clean Ru(0001) slab relative to AlN(0001) with NH3 on one quarter of the topmost Al atoms and NH2 on all the others, initial uptake of bis(ethylcyclopentadienyl)ruthenium after the inhibitor acetylacetone (enol) (100 Pa; a layer with a one-molecule gap in each cell wherever it stays), precursor at 10 Pa; transition-state theory on optB88-vdW//r2SCAN+rVV10 (no better than guessing on published processes) (remark: r2SCAN+rVV10 missed its lab check on sticking probabilities; first steps on ideal surfaces, not a film's selectivity; this approach missed its lab check on selectivity; uptake on AlN may be too low; uptake on Ru(0001) may be too high); log10(R_Ru(0001)/R_AlN) for uptake at 150 °C 32.3; log10(R_Ru(0001)/R_AlN) for uptake at 250 °C 26.4; log10(R_Ru(0001)/R_AlN) for uptake at 350 °C 22.1